{"formula": "an extra Cl atom in amorphous Ta4N5", "case": "in one cell, at the most stable site, with nearby atoms Ta 2.38, Ta 2.45, Ta 2.48, N 2.68 Å away, without zero-point energy", "xc": "RPBE on rescaled r2SCAN geometries", "remark": "not checked against measurements; a most stable site has a host atom moved to another place, and a lower one may have been missed; a learned potential made the glass", "ΔE_sol per atom from Cl2(g) at the lowest-energy site [eV]": -0.29}
{"formula": "single O atom inserted into amorphous Ta4N", "case": "in one cell, at the most stable site, with nearby atoms Ta 2.11, Ta 2.12, Ta 2.14, Ta 2.16, Ta 2.20 Å away, without zero-point energy", "xc": "RPBE on rescaled r2SCAN geometries", "remark": "not checked against measurements; a learned potential made the glass", "solution energy per atom at the most stable site relative to triplet O2 gas [eV]": -3.58}
{"formula": "single F atom inserted into amorphous Ti42Si8N50", "case": "before zero-point correction, for one supercell, atom in its lowest-energy position 2.03 Å, 2.10 Å and 2.36 Å from three nearby Ti atoms", "xc": "r2SCAN", "remark": "not checked against measurements; a most stable site has a host atom moved to another place, and a lower one may have been missed; a learned potential made the glass", "ΔE_sol per atom from F2(g) at the lowest-energy site [eV]": -5.08}
{"formula": "single O atom inserted into amorphous Al60Ti40", "case": "in one cell, at the most stable site, with nearby atoms Ti 1.95, Ti 1.99, Ti 2.08, Ti 2.14, Ti 2.20 Å away, without zero-point energy", "xc": "RPBE on rescaled r2SCAN geometries", "remark": "not checked against measurements; a learned potential made the glass", "solution energy per atom at the most stable site relative to triplet O2 gas [eV]": -4.31}
{"formula": "single O atom inserted into amorphous Ta50C25N25", "case": "one simulated sample, most stable site, local environment of Ta at 2.11, 2.13, 2.14 and 2.38 Å, neglecting zero-point motion", "xc": "RPBE on rescaled r2SCAN geometries", "remark": "not checked against measurements; a most stable site has a host atom moved to another place, and a lower one may have been missed; a learned potential made the glass", "solution energy per atom at the most stable site relative to triplet O2 gas [eV]": -3.34}
{"formula": "an extra N atom in amorphous Ta2N", "case": "in one cell, at the most stable site, with nearby atoms Ta 2.10, Ta 2.11, Ta 2.15, Ta 2.17, Ta 2.20, Ta 2.22 Å away, without zero-point energy", "xc": "PBEsol on rescaled r2SCAN geometries", "remark": "not checked against measurements; a learned potential made the glass", "ΔE_sol per atom from N2(g) at the lowest-energy site [eV]": -2.74}
{"formula": "single H atom inserted into amorphous Ta50N32O18", "case": "averaged over supercells, no ZPE correction", "xc": "r2SCAN", "remark": "not checked against measurements; a learned potential made the glass", "ΔE_sol per atom from H2(g) at the lowest-energy site [eV]": -0.64}
{"formula": "single H atom inserted into amorphous Ti35Si22N43", "case": "in one cell, at the most stable site, with nearby atoms Ti 1.89, Ti 1.89, N 2.61 Å away, without zero-point energy", "xc": "RPBE on rescaled r2SCAN geometries", "remark": "not checked against measurements; a learned potential made the glass", "ΔE_sol per atom from H2(g) at the lowest-energy site [eV]": -0.14}